DFT results

the N2 interstitial in amorphous InGaZnO4 with a low mass density of 5.24 g cm⁻³ (vs. gas-phase N2, Fermi level set to the CB edge, site by a void, relaxed structure for q = 0: N2 molecule, zero metal coordination on each N) was studied in HSE06 (relaxed in HSE06) (remark: a learned potential made the glass; not checked against measurements; without dispersion; one site in one model), where its formation energy (charge 0) equals -0.02 eV.
an isolated pair of neutral V and Au atoms (lowest electronic state found, relative to the separate atoms) was studied in scalar-relativistic Hartree-Fock (remark: not checked against measurements), where its interaction energy (1.3 Å apart) equals 43.68 eV, its interaction energy (1.4 Å apart) equals 29.49 eV, its interaction energy (1.5 Å apart) equals 20.12 eV, its interaction energy (1.6 Å apart) equals 13.40 eV, its interaction energy (1.8 Å apart) equals 5.584 eV and its interaction energy (2 Å apart) equals 1.745 eV.
Sn-doped 4H-SiC (P6₃mc, 1.3×10²¹ cm⁻³, 2.78% of C sites substituted) (uncharged dopants in a regular array, each on a hexagonal site next to 4 silicon atoms, r2SCAN lattice as before doping, 3m symmetry at the dopant, SOC ignored) was studied in HSE06 on r2SCAN geometries (remark: not checked against measurements; another form is close in energy, and other methods may prefer it; the valence band edge is ill-defined), where its calculated mean energy of the second-lowest impurity band in the gap (above the valence band edge) equals 0.76 eV, its calculated bottom of the second-lowest impurity band in the gap (above the valence band edge) equals 0.54 eV, its calculated top of the second-lowest impurity band in the gap (above the valence band edge) equals 1.41 eV, its filling of the second-lowest impurity band in the gap equals 100 %, its share on Sn of the second-lowest impurity band in the gap equals 33 % and its share on Sn's neighbors of the second-lowest impurity band in the gap equals 20 %.
An ordered monolayer of the silanetriol C12H28O3Si (O-H* + R-Si(OH)3 → O-Si(OH)2R* + H2O, R = dodecyl) on α-cristobalite SiO2(101) surface with 4.9 single silanol groups per nm² (2-molecule cell, 4.9 molecules/nm²) was studied in rev-vdW-DF2 (remark: this kind of calculation missed its lab check; such changes were mostly too negative; the silanes aren't cross-linked), where its change in work function on coating (the step in the vacuum level, with no band bending) equals -0.09 eV.
Cd_Ga–Si_Ga in gallium nitride (total magnetic moment 1 μB for q = +1 and 0 μB for q = 0) was studied in DD-r2SCAN + one-dimensional multiphonon theory with HSE06 coupling (remark: from an extrapolated curve; such values missed their lab check badly, and real capture can be far faster), where its direct multiphonon capture cross-section at 300 K (hole capture at charge 0) equals 1.2e-15 cm².
the gas-phase ion-pair formation e⁻ + CuCp(PF3) → CuCp⁺ + PF3⁻ + e⁻ was studied in ωB97M-V//ωB97X-D3(BJ) (remark: not checked against measurements), where its thermochemical threshold energy at 0 K equals 9.60 eV.
HMe-amd adsorbed on Si-terminated IrSi(011) (axes b < a < c) (HMe-amd: N,N'-dimethylacetamidine) was studied in optB88-vdW//rev-vdW-DF2 (remark: the same calculation in rev-vdW-DF2 missed its lab check on binding energies), where its harmonic free energy of adsorption at 10 Pa (200 °C) equals -0.82 eV, its harmonic free energy of adsorption at 10 Pa (300 °C) equals -0.55 eV and its harmonic free energy of adsorption at 10 Pa (400 °C) equals -0.27 eV.
the dissociation of TaFCl3 into TaFCl2 and Cl in the gas phase was studied in ωB97M-V//ωB97X-D3(BJ) (remark: not checked against measurements; a ground state's spin is unsure; spin-contaminated), where its bond dissociation energy at 0 K equals 4.20 eV.